First-principles data

cubic Mn4Ir7Ge6 (Im-3m) by PBEsol => atomic volume 14.8 Å^3/atom
orthorhombic Ti7Cd2Ga2B8 (Pmn2_1), (010) surface by r²SCAN => surface energy per unit area 0.69 J m-2
orthorhombic AlTi4Ge2AsO16 (Pmma), (001) surface, against: TiO2 by HSE06, as a correction to r2SCAN+rVV10 => HSE06 ionization potential 8.75 eV, electron affinity (EA) from the HSE06 hybrid functional 5.96 eV
triclinic MgHg2Cd8RhS12 (P1) by HSE06 => calculated bandgap energy 1.70 eV
cubic ordered Mg0.25Zn0.75Se (P-43m) by r2SCANh => atomic volume 23.6 Å^3/atom
monoclinic Sn2OI2 (C2/m) by HSE06+D3 => total magnetic moment per atom 0.00 μB per atom
tetragonal Na14Tl (P4_2/mnm) by r²SCAN => density 1.64 g/cm3, energy relative to competing phases 10 meV atom⁻¹, energy of cohesion 1.16 eV/atom, total density of states (TDOS) at E_F 0.44 per eV per atom
hexagonal AcAu2 (P6/mmm) by r2SCAN+rVV10 => bulk modulus B 83 GPa